DFT results

formula  functional  remark  result
single Ru adatom on Ru(0001) with 25% of the surface-layer atoms replaced by Ag  transition-state theory on r²SCAN+rVV10 with PBEsol's prefactor  not checked against measurements; the slab's magnetism may be an artefact; the added element's arrangement is assumed  site-to-site jump frequency per path along the easiest direction at 25 °C 3.6e-16 s⁻¹; site-to-site jump frequency per path along the easiest direction at 100 °C 1.7e-10 s⁻¹; site-to-site jump frequency per path along the easiest direction at 250 °C 0.00047 s⁻¹; site-to-site jump frequency per path along the easiest direction at 400 °C 1.8 s⁻¹
single Cu adatom on Cu(111) with 25% of the surface-layer atoms replaced by Ge  transition-state theory on RPBE with r²SCAN+rVV10's prefactor  not checked against measurements; the added element's arrangement is assumed  site-to-site jump frequency per path along the easiest direction at 25 °C 3e+10 s⁻¹; site-to-site jump frequency per path along the easiest direction at 100 °C 6.7e+10 s⁻¹
one adsorbed Mo atom on an Ag(110) substrate  transition-state theory on r²SCAN+rVV10  this method missed its lab check on barriers; the adatom is metastable, as it's lower once it enters or rearranges the surface; the prefactor is assumed, and may be tenfold off  site-to-site jump frequency per path along the easiest direction at 25 °C 1.1e+09 s⁻¹; site-to-site jump frequency per path along the easiest direction at 100 °C 5.6e+09 s⁻¹; site-to-site jump frequency per path along the easiest direction at 250 °C 3.5e+10 s⁻¹; site-to-site jump frequency per path along the easiest direction at 400 °C 9.6e+10 s⁻¹
single Si atom adsorbed on the pristine β-Mo2N(001) surface  transition-state theory on RPBE with rev-vdW-DF2's prefactor  the same calculation in r2SCAN+rVV10 missed its lab check on barriers  site-to-site jump frequency per path along the easiest direction at 25 °C 1.8e-11 s⁻¹; site-to-site jump frequency per path along the easiest direction at 100 °C 9.7e-07 s⁻¹; site-to-site jump frequency per path along the easiest direction at 250 °C 0.25 s⁻¹; site-to-site jump frequency per path along the easiest direction at 400 °C 250 s⁻¹
adsorbed Cu monomer on a pseudomorphic Ru double layer on Rh(111)  transition-state theory on PBEsol  not checked against measurements; the added element's arrangement is assumed  site-to-site jump frequency per path along the easiest direction at 25 °C 2.2e+10 s⁻¹; site-to-site jump frequency per path along the easiest direction at 100 °C 5.5e+10 s⁻¹
single Mo adatom on monolayer WSe2  transition-state theory on PBEsol with r²SCAN+rVV10's prefactor  the same calculation in r2SCAN+rVV10 missed its lab check on barriers  site-to-site jump frequency per path along the easiest direction at 25 °C 7.7e+08 s⁻¹; site-to-site jump frequency per path along the easiest direction at 100 °C 3.5e+09 s⁻¹; site-to-site jump frequency per path along the easiest direction at 250 °C 2e+10 s⁻¹; site-to-site jump frequency per path along the easiest direction at 400 °C 5.1e+10 s⁻¹
single Mo adatom on Co(0001) covered by one pseudomorphic Cu layer  transition-state theory on RPBE  not checked against measurements; the added element's arrangement is assumed; only a scale, as the barrier is under 3 kT  site-to-site jump frequency per path along the easiest direction at 25 °C 6.4e+11 s⁻¹; site-to-site jump frequency per path along the easiest direction at 100 °C 7.3e+11 s⁻¹; site-to-site jump frequency per path along the easiest direction at 250 °C 8.5e+11 s⁻¹; site-to-site jump frequency per path along the easiest direction at 400 °C 9.2e+11 s⁻¹
single Pd adatom on a pseudomorphic Pd monolayer on Mo(110)  transition-state theory on PBEsol with r²SCAN+rVV10's prefactor  not checked against measurements; the added element's arrangement is assumed  site-to-site jump frequency per path along the easiest direction at 25 °C 1.4e+06 s⁻¹; site-to-site jump frequency per path along the easiest direction at 100 °C 2.3e+07 s⁻¹; site-to-site jump frequency per path along the easiest direction at 250 °C 6e+08 s⁻¹; site-to-site jump frequency per path along the easiest direction at 400 °C 3.6e+09 s⁻¹
single Si adatom on TiN(111) with 1 ML of O occupying the sites of the next N layer  transition-state theory on r²SCAN+rVV10  this method missed its lab check on barriers; an idealized termination  site-to-site jump frequency per path along the easiest direction at 25 °C 1.7e+08 s⁻¹; site-to-site jump frequency per path along the easiest direction at 100 °C 1.4e+09 s⁻¹; site-to-site jump frequency per path along the easiest direction at 250 °C 1.5e+10 s⁻¹; site-to-site jump frequency per path along the easiest direction at 400 °C 5.8e+10 s⁻¹
single Cu adatom on Ta(110) covered by one pseudomorphic Ti layer  transition-state theory on RPBE with PBEsol's prefactor  not checked against measurements; the added element's arrangement is assumed  site-to-site jump frequency per path along the easiest direction at 25 °C 3.3e+08 s⁻¹; site-to-site jump frequency per path along the easiest direction at 100 °C 1.8e+09 s⁻¹; site-to-site jump frequency per path along the easiest direction at 250 °C 1.3e+10 s⁻¹; site-to-site jump frequency per path along the easiest direction at 400 °C 3.8e+10 s⁻¹
a single S adatom on bare θ-TaN(0001), ending in Ta  transition-state theory on RPBE with rev-vdW-DF2's prefactor  the same calculation in r2SCAN+rVV10 missed its lab check on barriers  site-to-site jump frequency per path along the easiest direction at 25 °C 41 s⁻¹; site-to-site jump frequency per path along the easiest direction at 100 °C 6900 s⁻¹; site-to-site jump frequency per path along the easiest direction at 250 °C 2.4e+06 s⁻¹; site-to-site jump frequency per path along the easiest direction at 400 °C 6.1e+07 s⁻¹
adsorbed Ir monomer on the half-monolayer (2×1) phase of O on W(110) (O in threefold hollow sites)  transition-state theory on r²SCAN+rVV10  this method missed its lab check on barriers  site-to-site jump frequency per path along the easiest direction at 25 °C 2.3e-10 s⁻¹; site-to-site jump frequency per path along the easiest direction at 100 °C 5.8e-06 s⁻¹; site-to-site jump frequency per path along the easiest direction at 250 °C 0.60 s⁻¹; site-to-site jump frequency per path along the easiest direction at 400 °C 360 s⁻¹
one adsorbed Ru atom on an Ir(100) substrate  transition-state theory on r²SCAN+rVV10  this method missed its lab check on barriers  site-to-site jump frequency per path along the easiest direction at 25 °C 7.2e-08 s⁻¹; site-to-site jump frequency per path along the easiest direction at 100 °C 0.00063 s⁻¹; site-to-site jump frequency per path along the easiest direction at 250 °C 20 s⁻¹; site-to-site jump frequency per path along the easiest direction at 400 °C 6100 s⁻¹
lone Ir adatom on 1.5% biaxially compressed Ti(0001)  transition-state theory on r²SCAN+rVV10 with PBEsol's prefactor  not checked against measurements  site-to-site jump frequency per path along the easiest direction at 25 °C 2.8e+07 s⁻¹; site-to-site jump frequency per path along the easiest direction at 100 °C 2.7e+08 s⁻¹; site-to-site jump frequency per path along the easiest direction at 250 °C 3.5e+09 s⁻¹; site-to-site jump frequency per path along the easiest direction at 400 °C 1.5e+10 s⁻¹
isolated Ag adatom on H-covered Si(111) (H bound 1:1 to the top-layer Si atoms)  transition-state theory on r²SCAN+rVV10  this method missed its lab check on barriers; may depend on the cell and k-mesh  site-to-site jump frequency per path along the easiest direction at 25 °C 7.1e+10 s⁻¹